Q: What does HSE06 give for LiSb3O8 (space group P21/c)?
A: The calculated E_g^dir is 3.15 eV, the bandgap calculated with spin–orbit coupling (SOC) is 3.15 eV, the mass density is 6.14 g/cc and the decomposition energy (negative if stable) is -59 meV/atom.

Q: What does r2SCAN+rVV10 give for TlSc2InTe4 (space group R-3m, #166)?
A: The E_f is -1.0 eV/atom.

Task: estimate the HSE06+D3 result for Cu2BeSiTe4 (space group I-42m, #121).
Answer: calculated E_gap 0.9 eV

Task: estimate the HSE06 result for SmGaO3 (space group R-3c, #167) (remark: 4f levels left out).
Answer: calculated E_g^dir 5.87 eV and bandgap calculated with spin–orbit coupling (SOC) 5.83 eV

Task: estimate the r²SCAN result for BeSc2GeS6 (space group P21/c).
Answer: mass density 2.77 g/cc, decomposition energy (negative if stable) 54 meV/atom and atomization energy per atom 4.76 eV/atom

Task: estimate the HSE06 result for Ag2AlBO4 (space group I-4).
Answer: calculated E_gap 2.5 eV

Task: estimate the r²SCAN result for Hf2Zr4Ru5Pt2 (space group P4/m, #83).
Answer: volume 17 A^3/atom

Task: estimate the r²SCAN result for Ti8CN2 (space group C2/m).
Answer: G 96 GPa and elastic modulus 241 GPa

Q: What does r²SCAN give for Sr2TiGeO6 (311) (space group Fm-3m, #225)?
A: The surface formation energy is 1.2 J/m².

Task: estimate the HSE06 result for NiGeO4 (space group Pnma, #62).
Answer: calculated E_g^dir 2.60 eV and bandgap calculated with spin–orbit coupling (SOC) 2.31 eV

Task: estimate the r2SCAN+U result for CuTi2O5 (space group C2/m, #12).
Answer: magnetic moment per atom 0.0 μB per atom

Task: estimate the r²SCAN result for the (116) surface of VNiB3 (space group I41/amd) (no spin).
Answer: surface formation energy 2.1 J/m²